We ran r2SCAN+rVV10 on a $\mathrm{Fe_{Cd}}$ center in cadmium diphosphide (CdP$_2$) (space group Pna2$_1$) (12.5% Fe doping) and found that its net spin moment of the cell is 4 μB and its largest spin moment on one atom is 3.270 μB.